First-principles data

With PBE0-D3(BJ)//ωB97X-D3(BJ), we obtain for gaseous TaF5(py) (name: pentafluoro(pyridine)tantalum) (remark: not checked against measurements) an IE_v of 10.69 eV, an adiabatic ionization energy of 10.26 eV, a vertical electron affinity (VEA) of 0.89 eV, an adiabatic electron affinity (AEA) of 1.42 eV and an anion vertical detachment energy of 1.96 eV.
Calculations on gaseous PFCl2 (name: dichlorofluorophosphine) with r²SCAN-D4//ωB97X-D3(BJ) (remark: this method's mean absolute error is over its lab check's limit) yield an IE_v of 10.54 eV.
Calculations on gaseous HfI(NMe2)2 (name: bis(dimethylamido)iodohafnium) with B2GP-PLYP-D3(BJ)//ωB97X-D3(BJ) (remark: not checked against measurements) yield an IE_v of 5.99 eV, an adiabatic ionization energy of 5.83 eV and an adiabatic electron affinity (AEA) of 0.54 eV.
Calculations on gaseous SiMe2(NHtBu) (name: (tert-butylamido)dimethylsilicon) with ωB97M-V//ωB97X-D3(BJ) (remark: not checked against measurements) yield an IE_v of 6.42 eV, an adiabatic ionization energy of 5.28 eV, a vertical electron affinity (VEA) of 0.25 eV, an adiabatic electron affinity (AEA) of 0.93 eV and an anion vertical detachment energy of 1.67 eV.